According to r2SCAN+rVV10, C12H12F3NO3S (P1) has a ⟨q_Bader⟩(C) of 0.28 e, a ⟨q_Bader⟩(H) of 0.07 e, a ⟨q_Bader⟩(O) of -1.32 e, a ⟨q_Bader⟩(N) of -1.37 e, a ⟨q_Bader⟩(S) of 3.12 e and a ⟨q_Bader⟩(F) of -0.68 e.

According to r2SCAN+rVV10, Ba2Cd2As3 (C2/m) has a ⟨q_Bader⟩(Ba) of 1.32 e, a ⟨q_Bader⟩(Cd) of 0.41 e and a ⟨q_Bader⟩(As) of -1.16 e.

At the r²SCAN level, CrMn4Co10Ge5 (R-3m) shows a ⟨q_Bader⟩(Cr) of 0.77 e, a ⟨q_Bader⟩(Mn) of 0.60 e, a ⟨q_Bader⟩(Co) of -0.27 e and a ⟨q_Bader⟩(Ge) of -0.09 e.

According to r²SCAN, TlHF3 (C2/c) has a ⟨q_Bader⟩(Tl) of 1.43 e, a ⟨q_Bader⟩(H) of 0.75 e and a ⟨q_Bader⟩(F) of -0.73 e.

At the r2SCAN+U level, MgCrSF5 (P-1) shows a ⟨q_Bader⟩(Mg) of 1.80 e, a ⟨q_Bader⟩(Cr) of 1.98 e, a ⟨q_Bader⟩(S) of 0.13 e and a ⟨q_Bader⟩(F) of -0.78 e.

According to r2SCAN+rVV10, YInTe2 (P3m1) has a ⟨q_Bader⟩(Y) of 1.83 e, a ⟨q_Bader⟩(In) of 0.54 e and a ⟨q_Bader⟩(Te) of -1.19 e.

At the r2SCAN+rVV10 level, C20H30Li2N2O12 (P-1) shows a ⟨q_Bader⟩(Li) of 0.91 e, a ⟨q_Bader⟩(C) of 0.22 e, a ⟨q_Bader⟩(O) of -1.29 e, a ⟨q_Bader⟩(N) of -1.25 e and a ⟨q_Bader⟩(H) of 0.39 e.

At the r²SCAN level, ScNi4As2 (P42/mnm) shows a ⟨q_Bader⟩(Sc) of 1.62 e, a ⟨q_Bader⟩(Ni) of -0.05 e and a ⟨q_Bader⟩(As) of -0.70 e.

According to r²SCAN, Nb4FeSi (I422) has a ⟨q_Bader⟩(Nb) of 0.59 e, a ⟨q_Bader⟩(Fe) of -0.95 e and a ⟨q_Bader⟩(Si) of -1.41 e.

According to r2SCAN+rVV10, Ca3In2Br8 (C2/m) has a ⟨q_Bader⟩(Ca) of 1.56 e, a ⟨q_Bader⟩(In) of 0.77 e and a ⟨q_Bader⟩(Br) of -0.78 e.

According to r²SCAN, Ba2PdZn6 (P-3m1) has a ⟨q_Bader⟩(Ba) of 1.19 e, a ⟨q_Bader⟩(Pd) of -0.95 e and a ⟨q_Bader⟩(Zn) of -0.24 e.

At the r²SCAN level, Y2ScPt9 (P4/mmm) shows a ⟨q_Bader⟩(Y) of 1.80 e, a ⟨q_Bader⟩(Sc) of 1.72 e and a ⟨q_Bader⟩(Pt) of -0.59 e.

According to r2SCAN+U+rVV10, VI2·2H2O (P-1) has a ⟨q_Bader⟩(V) of 1.37 e, a ⟨q_Bader⟩(O) of -1.25 e, a ⟨q_Bader⟩(H) of 0.60 e and a ⟨q_Bader⟩(I) of -0.64 e.

At the r²SCAN level, Na3Li2AgCl6 (C2/m) shows a ⟨q_Bader⟩(Na) of 0.88 e, a ⟨q_Bader⟩(Li) of 0.92 e, a ⟨q_Bader⟩(Ag) of 0.61 e and a ⟨q_Bader⟩(Cl) of -0.85 e.

At the r²SCAN level, Ce4PaO10 (I4/mmm) shows a ⟨q_Bader⟩(Ce) of 2.36 e, a ⟨q_Bader⟩(Pa) of 2.97 e and a ⟨q_Bader⟩(O) of -1.24 e.

According to r²SCAN, Ba3(UO2)2(As2O7)(AsO4)2 (C2/c) has a ⟨q_Bader⟩(Ba) of 1.71 e, a ⟨q_Bader⟩(U) of 3.08 e, a ⟨q_Bader⟩(As) of 2.80 e and a ⟨q_Bader⟩(O) of -1.18 e.